DFT results

crystal  system  theory  remark  result
Si (elemental silicon)  interstitial O atom complexed with a Te substitutional, total magnetization (μB): 0 for q = +2, 1 for q = +1  DFT (r2SCAN)  such energies were too low in their lab check  vertical emission energy for radiative capture of an electron by the defect in charge state +2 0.31 eV; Franck-Condon photoionization energy for electron release from charge +1 0.37 eV; E_em for hole capture at q = +1 (vertical, if radiative) 0.40 eV; vertical optical ionization energy, hole to the valence band, initial charge state +2 0.46 eV
NH3* + F* → NH2* + HF* on Mo(321) (10.8 F/nm² precoverage)  1.11 nm² surface supercell  harmonic transition-state theory on rev-vdW-DF2  this method missed its lab check on clean surfaces' barriers; a lower minimum lies just before the saddle  log10 k_fwd (s⁻¹ per site, unit coverages) at 200 °C 3.3; log10 k_fwd (s⁻¹ per site, unit coverages) at 300 °C 4.9; log10 k_fwd (s⁻¹ per site, unit coverages) at 400 °C 6.0